First-principles data

r2SCAN run on Si-I, pair made of a substitutional C impurity and a substitutional N impurity (C_Si–N_Si), charge -1, C3v symmetry, atom: the defect's C, with 3 Si as neighbours finished: on-site force constant (stiffest axis, with all other atoms held) = 22.8 eV/Å², on-site force constant (middle axis, with all other atoms held) = 22.3 eV/Å², on-site force constant (softest axis, with all other atoms held) = 4.89 eV/Å²
r2SCAN run on α-Al2O3 (space group R-3c), Ga on Al's site next to interstitial H, charge -1, C3 symmetry, atom: the defect's H, with 1 Ga and 1 Al as neighbours finished: on-site force constant (stiffest axis, with all other atoms held) = 17.5 eV/Å², on-site force constant (middle axis, with all other atoms held) = 6.06 eV/Å², on-site force constant (softest axis, with all other atoms held) = 6.04 eV/Å², harmonic zero-point energy with H less that with D = 85 meV